RPBE predicts that pseudomorphic Ta on bare TiC(100) (remark: the same calculation in r2SCAN+rVV10 missed its lab check on wetting; a layer relaxed to another structure in this method) has a ΔE$_{f}$ (ML 3) per atom vs. unstrained bulk metal of 0.12 eV.
RPBE predicts that a fully strained (unrelaxed in-plane) epitaxial Ni layer on Pd(110) (remark: the same calculation in r2SCAN+rVV10 missed its lab check on wetting; the slab's magnetism may be an artefact; two layers have merged into one denser, buckled layer) has a ΔE$_{f}$ (ML 3) per atom vs. unstrained bulk metal of -0.14 eV.
rev-vdW-DF2 predicts that pseudomorphic Os on Al(110) (remark: the same calculation in r2SCAN+rVV10 missed its lab check on wetting; the first layer mixes with or tears the substrate; a form with a torn or sheared substrate is lower) has a ΔE$_{f}$ (ML 3) per atom vs. unstrained bulk metal of 0.46 eV and an energy to add 2 monolayers together from the unstrained bulk metal, per cell with one atom in each of 1.47 eV.
r²SCAN+rVV10 predicts that a fully strained (unrelaxed in-plane) epitaxial Cu layer on Au(110) (remark: this method missed its lab check on wetting; two layers have merged into one denser, buckled layer) has a ΔE$_{f}$ (ML 3) per atom vs. unstrained bulk metal of -0.07 eV.
r²SCAN+rVV10 gives an epitaxial Al film lattice-matched in plane to bare cubic TaN(100) (remark: this method missed its lab check on wetting; includes a change of the substrate itself; a form with a torn or sheared substrate is lower; a soft, vacancy-free slab, unlike the real crystal; the slab's layers can slide, which moves energies by 0.2 eV) a ΔE$_{f}$ (ML 3) per atom vs. unstrained bulk metal of 0.04 eV.
DFT-PBEsol predicts that a fully strained (unrelaxed in-plane) epitaxial Co layer on Rh(110) (remark: the same calculation in r2SCAN+rVV10 missed its lab check on wetting; two layers have merged into one denser, buckled layer) has a ΔE$_{f}$ (ML 3) per atom vs. unstrained bulk metal of -0.13 eV.
r²SCAN+rVV10 predicts that an epitaxial Zr film lattice-matched in plane to bare cubic TaN(100) (remark: this method missed its lab check on wetting; includes a change of the substrate itself; a soft, vacancy-free slab, unlike the real crystal; the slab's layers can slide, which moves energies by 0.2 eV) has a ΔE$_{f}$ (ML 3) per atom vs. unstrained bulk metal of -0.18 eV.
r²SCAN+rVV10 gives a fully strained (unrelaxed in-plane) epitaxial Al layer on Au(110) (remark: this method missed its lab check on wetting) a ΔE$_{f}$ (ML 3) per atom vs. unstrained bulk metal of -0.19 eV and an energy to add 2 monolayers together from the unstrained bulk metal, per cell with one atom in each of -0.63 eV.